Computed values

[r²SCANh] barium palladium selenide Ba2PdSe (space group #166): ΔHf = -1.45 eV per atom
[r²SCAN+rVV10] tantalum sulfide Ta3S2 (space group #139): magnetic moment per atom = 0.00 μ_B/atom
[r2SCAN meta-GGA] GaBF4 (space group #198): magnetic moment per atom = 0.00 μ_B/atom
[r2SCAN meta-GGA] MgTiSi2Te6 (space group R3): magnetic moment per atom = 0.00 μ_B/atom
[r2SCAN meta-GGA] yttrium protactinium oxide YPaO4 (space group #12): shear modulus of elasticity = 90 GPa, tensile modulus = 235 GPa
[r2SCAN meta-GGA] NdMg2SbO6 (2-1-16) (space group #148): surface energy γ = 1.21 J m-2
[r2SCAN meta-GGA] HfZrO2Se2 (space group P21): magnetic moment per atom = 0.00 μ_B/atom
[the study of doping limits (r²SCAN, against HSE06's band edges)] silver gold aluminum oxide AgAu2Al3O6 (space group #12): p-type Fermi-level pinning energy above the valence-band maximum = -2.26 eV, EC − EF at the n-type doping limit = 1.06 eV
[r2SCAN meta-GGA] Ca2Al2Ge2Te (space group #156): mean atomic volume = 24.6 Å³ per atom
[r2SCAN meta-GGA] CdZn3O4 (space group P63mc), (10-10) surface: surface energy γ = 0.96 J m-2
[r²SCAN+rVV10] Na2ZnH2Te (space group #59), neutral V_{Zn} defect: total magnetic moment difference (cell with one vacancy minus perfect cell) = 0.00 μ_B
[r2SCAN meta-GGA] PbZnTeO6 (space group #150): mean atomic volume = 12.0 Å³ per atom